| Formula | Case | Theory | Solute-to-nearest-Ir distance for the H solute [Å] | net atomic charge of the H solute (Bader) [e] | Voronoi volume of the H solute [Å^3] |
|---|---|---|---|---|---|
| H solute at the Σ5(210)[001] STGB in fcc Ir | site of lowest segregation energy, one solute atom per 0.83 nm² | r2SCAN | 1.80 | -0.04 | 10.5 |